DFT results

Task: estimate the r2SCAN meta-GGA result for Rb$_{2}$SiAs$_{2}$(010) [Ibam].
Answer: specific surface energy 0.2 J m-2

Q: What does r2SCAN meta-GGA give for Mn$_{15}$Ni$_{16}$Sn(110) [Fm-3m]?
A: The specific surface energy is 1.9 J m-2.

Task: estimate the r2SCAN meta-GGA result for Cu$_{3}$AsS$_{4}$(110) [P-43m].
Answer: specific surface energy 0.3 J m-2

Task: estimate the r2SCAN+rVV10 result for ScZr$_{2}$Sb(212) [P4$_{2}$/mmc].
Answer: specific surface energy 1.5 J m-2

Task: estimate the r2SCAN meta-GGA result for alpha″-Fe$_{8}$N(001).
Answer: specific surface energy 2.4 J m-2

Task: estimate the r2SCAN meta-GGA result for BaPb$_{2}$(SO$_{4}$)$_{3}$(011) [P1].
Answer: specific surface energy 0.3 J m-2

Task: estimate the r2SCAN+rVV10 result for Na$_{3}$LaO$_{3}$(110) [Pm-3m].
Answer: specific surface energy 0.8 J m-2

Task: estimate the r2SCAN meta-GGA result for B$_{16}$SbAs$_{8}$P$_{7}$(001) [I-4] (remark: may be polar).
Answer: specific surface energy 1.7 J m-2